First-principles data

PBEsol gives AsCaSn$_2$ [P4/mmm, no. 123] a mean atomic volume of 24.0 A^3/atom.
optPBE-vdW gives ZrV2GaN [Cmcm] a mean atomic volume of 13.7 A^3/atom.
PBEsol gives Ni$_4$ZnZr [F$\bar{4}$3m, no. 216] a room-temperature resistivity of 34.5 micro-ohm cm.
BLYP gives BaO$_6$Ta$_2$ [P$\bar{3}$1m, no. 162] a mean atomic volume of 16.3 A^3/atom.
SCAN predicts that BaGa$_2$S$_2$Se$_2$ [Cccm, no. 66] (remark: doubtful: it includes the strain energy of another functional's geometry) has an E$_f$ of -1.30 eV atom⁻¹.
SOGGA11 predicts that Cd$_2$S$_3$Sr [Immm, no. 71] has a bulk modulus B$_0$ of 61 GPa.
HSE06+D3 predicts that bismuthinite (Bi$_2$S$_3$) [Pnma, no. 62] (+1.2% shear strain between [010] and [100]) (remark: doubtful: the k-points may have missed a band edge, or a crossing of bands) has a calculated lowest direct band-gap energy E$_{dir}$ of 2.145 eV. Experimentally, Bi2S3 (Pnma) has a smallest direct gap of 1.7 eV (electrodeposited film).
rVV10 gives Hf$_4$S$_6$Se$_4$V [P3m1, no. 156] an E$_f$ of -1.37 eV atom⁻¹.